First-principles data

| Crystal | Space group | Functional | G_Hill [GPa] | VRH Young's modulus [GPa] | Highest zone-center phonon frequency of the computed cell [1/cm] | Poisson's ratio (Voigt–Reuss–Hill average) | Longitudinal sound speed in the polycrystalline material [km s⁻¹] | Shear sound speed (polycrystalline) [km s⁻¹] |
|---|---|---|---|---|---|---|---|---|
| Ca₂Ir₂S₅O | Amm2, orthorhombic | SevenNet-l3i5 (machine-learned potential) | 17.09 | 47.32 | 369.3 | 0.385 | 3.966 | 1.718 |